DFT results

r2SCAN run on Mo3VS3Te5 (space group P1), neutral S interstitial, 24-atom cell (remark: doubtful: the cells may differ in a second way, such as a distortion that only some of them made, so their differences needn't come from the stated change) finished: D(E) averaged from about 0.4 eV below to about 0.4 eV above E_F = 0.303 states/eV per atom
GW (G0W0@PBE) run on LiV3O8 (lithium trivanadate) (space group #11) finished: calculated largest energy gap near the Fermi level = 3.152 eV, calculated energy gap between occupied and unoccupied states = 3.152 eV
PBEsol run on FeIr5In4 (space group #123), (101) surface plane, film 11.9 angstroms in thickness finished: surface energy σ = 1.99 J/m2
r2SCAN run on Ti2ZnSn (space group I4/mmm), (100) surface, 8.0 Å film finished: vacuum work function = 4.11 eV
B3LYP run on ordered Hf0.5Ti0.5GeO4 (space group #3), V_Ge^{×} defect (site 2 of 2), 24-site supercell finished: calculated largest energy gap near the Fermi level = 1.783 eV, calculated energy gap between occupied and unoccupied states = 1.658 eV, net spin magnetisation per cell = 4 μ_B, largest single-site spin moment (m_max) = 0.796 μ_B
AM05 run on ZrTa3Ga2 (space group #42), (110) surface plane, film 6.7 angstroms in thickness finished: D(E) averaged from about 0.2 eV below to about 0.2 eV above E_F = 0.920 states/eV per atom
SOGGA run on ordered Hg0.25Zn0.75Te (space group #25) finished: calculated largest energy gap near the Fermi level = 0.511 eV, calculated energy gap between occupied and unoccupied states = 0.511 eV
r2SCAN run on MoIr3 (space group P63/mmc), Zn substituting for Ir, 1 in 18 finished: cell length a = 5.499 angstrom, length of lattice vector c = 4.392 angstrom, mean dopant-site bond length (CN = 12) = 2.735 angstrom, change in cell volume per atom = -0.067 %
HSE06 run on ordered ZnSe0.2Te0.8 (space group #119), (100) surface plane, film 8.5 angstroms in thickness finished: surface energy σ = 0.27 J/m2
r2SCAN run on ordered In0.125Ga0.75Al0.125N (space group #156), N_i^{×} defect, vs. pure elements, 48 atoms/cell finished: energy of formation = 4.18 eV
HSE06 run on CaNiGe (space group P4/nmm), (100) surface, 6.2 Å film finished: vacuum work function = 3.15 eV
HSE06 run on CsCaI3 (cesium calcium iodide) (space group #167) finished: cell length a = 8.792 angstrom, length of lattice vector c = 21.07 angstrom, D_calc = 3.912 g/cm³, average nearest-neighbor distance ⟨d_NN⟩ = 3.282 angstrom, minimum interatomic distance = 3.123 angstrom [experiment: CsCaI3 (Pnma): density 4.1 g/cm³ (single crystal)]
r2SCAN+rVV10 run on Ba3SnO (space group Imma), neutral O vacancy, 30-atom cell, from the pure elements finished: energy of formation = 6.65 eV
EAM (force field) run on Fe3CoNi12 (space group #123) finished: Hill shear modulus = 72.53 GPa, VRH Young's modulus = 189.7 GPa, elastic modulus C11 = 211.5 GPa, elastic modulus C12 = 141.1 GPa, elastic modulus C13 = 141.4 GPa, elastic modulus C33 = 210.8 GPa
r2SCAN run on CsK2Br3 (space group #164), V_Br^{×} defect (next to 3 Cs and 3 K), 24-site supercell finished: mean radial shift ⟨Δr⟩ of the defect's first neighbours (negative if inward) = 0.004 angstrom, maximum host-atom displacement = 0.016 angstrom
LDA run on VIrAl2 (space group #225) finished: incompressibility = 197 GPa
HLE16 run on AgCuIn2Se4 (space group #121), (100) surface plane, film 11.8 angstroms in thickness finished: electron affinity (EA) = 6.36 eV
HSE06 run on Pd2SnSe3 (space group #147), Pd_i^{×} defect, vs. pure elements, 36 atoms/cell (remark: doubtful: it includes the strain energy of another functional's geometry) finished: energy of formation = -0.69 eV
r2SCAN run on FeSi (iron monosilicide), thin film exposing the (110) face, around 14 angstroms thick, outermost iron swapped out for osmium finished: vacuum work function = 4.80 eV
PET-OMat-S (machine-learned potential) run on Sc2Zn2Sn (space group #127), V_Sc^{×} defect, vs. pure elements, 30 atoms/cell finished: energy of formation = 2.41 eV
rMS-RPBEl run on Ca2MgCu3Sn4 (space group #21) finished: D(E) averaged from about 0.4 eV below to about 0.4 eV above E_F = 0.350 states/eV per atom
r2SCAN run on wolframite-type magnesium molybdate, (001) surface plane, film 9.8 angstroms in thickness finished: electron affinity (EA) = 4.85 eV
HSE06 run on CdZnSeTe (space group Pmn21), Ga substituting for Zn, 1 in 8 finished: calculated largest energy gap near the Fermi level = 0.886 eV, calculated energy gap between occupied and unoccupied states = 0.000 eV
PET-OMat-S (machine-learned potential) run on 1T-PdSe2 (space group P-3m1), (11-20) surface, 5.6 Å film finished: surface energy σ = 0.57 J/m2